compound & symmetry & system & theory & remark & result \\
\hline
MgAl$_{2}$H$_{8}$ & P$\bar{3}$m1, #164 & freestanding sheet, 2-layer-thick film & r2SCAN+D3(BJ) & - & thickness between the outermost atoms 12.48 Å \\
In & - & (0001) slab, approximately 14 Å thick, with Ag on the outermost In sites & DFT-PBE & doubtful & thickness between the outermost atoms 9.912 Å \\
SnPbSSe & - & Sn$_{\mathrm{Pb}}^{0}$ center in a sheet, 36-site supercell & DFT (LDA) & - & thickness between the outermost atoms 2.818 Å; average outward relaxation of the first-neighbor shell around the defect -0.042 Å; largest host-atom relaxation distance 0.059 Å \\
Ge4SSe3 & - & neutral Ge vacancy (next to 2 S and 3 Se) in a sheet, 32-atom cell & DFT-PBEsol & - & thickness between the outermost atoms 2.953 Å; average outward relaxation of the first-neighbor shell around the defect 0.073 Å; largest host-atom relaxation distance 0.317 Å \\
H$_{4}$CdZnO$_{4}$ & P2/m, #10 & freestanding sheet, 2-layer-thick film & r2SCAN+D3(BJ) & - & thickness between the outermost atoms 8.714 Å; average layer-to-layer distance 4.577 Å \\
NbSe$_{2}$ & - & v$_{\mathrm{Se}}^{0}$ center in a sheet, 36-site supercell & DFT-PBE & - & thickness between the outermost atoms 3.692 Å; average outward relaxation of the first-neighbor shell around the defect 0.442 Å; largest host-atom relaxation distance 0.472 Å \\
CdCl$_{2}$ & - & In$_{\mathrm{Cd}}$ center in a sheet, with 25% indium & DFT-PBEsol & - & thickness between the outermost atoms 2.926 Å; average distance from the impurity site to the 6 nearest atoms 2.749 Å; per-atom area change ΔA/A$_{0}$ 2.616 % \\
WMoS$_{4}$ & - & vanadium substituting for Mo in a sheet, biaxial strain ε$_{∥}$ = +2%, V doping level 16.7% & DFT-PBE & - & thickness between the outermost atoms 3.087 Å; average distance from the impurity site to the 6 nearest atoms 2.391 Å; per-atom area change ΔA/A$_{0}$ 0.000 % \\
InS & - & P$_{\mathrm{S}}$ center in a sheet, with 25% phosphorus & DFT-r2SCAN & - & thickness between the outermost atoms 5.061 Å; average distance from the impurity site to the 3 nearest atoms 2.498 Å; per-atom area change ΔA/A$_{0}$ 5.047 % \\
Bi$_{2}$Te$_{3}$ & - & Si$_{\mathrm{Bi}}$ center in a sheet, with 7.14% silicon & DFT-PBEsol & - & thickness between the outermost atoms 7.556 Å; average distance from the impurity site to the 6 nearest atoms 2.845 Å; per-atom area change ΔA/A$_{0}$ -1.163 % \\
WSeTe & - & v$_{\mathrm{Te}}^{0}$ center in a sheet, 36-site supercell & DFT-r2SCAN & - & thickness between the outermost atoms 3.719 Å; average outward relaxation of the first-neighbor shell around the defect -0.107 Å; largest host-atom relaxation distance 0.232 Å \\
SnO & - & In substituting for Sn in a sheet, 5.56% In & DFT-PBEsol & - & thickness between the outermost atoms 2.376 Å; average distance from the impurity site to the 4 nearest atoms 2.216 Å; per-atom area change ΔA/A$_{0}$ 0.494 % \\
MoS$_{2}$ & - & S$_{\mathrm{Mo}}^{0}$ center in a sheet, 36-site supercell & DFT-PBE & - & thickness between the outermost atoms 3.149 Å; average outward relaxation of the first-neighbor shell around the defect 0.067 Å; largest host-atom relaxation distance 0.102 Å \\
ZrSSe & - & v$_{\mathrm{S}}^{0}$ center (site 2 of 3) in a sheet, 24-site supercell & DFT-PBE & - & thickness between the outermost atoms 3.356 Å; average outward relaxation of the first-neighbor shell around the defect 0.400 Å; largest host-atom relaxation distance 0.415 Å \\
Bi2Sb2SeSTe4 & - & neutral Te vacancy (site 2 of 4) in a sheet, 20-atom cell & DFT-PBE & - & thickness between the outermost atoms 7.385 Å; average outward relaxation of the first-neighbor shell around the defect -0.115 Å; largest host-atom relaxation distance 0.319 Å \\
FeCo2 & - & (0001) film, about 12 Å thick ({111} on the underlying cubic axes), with Pd for the outermost Co & DFT-PBE & - & thickness between the outermost atoms 10.68 Å; nearest-neighbor distance between a substituted site and the rest of the film 2.668 Å \\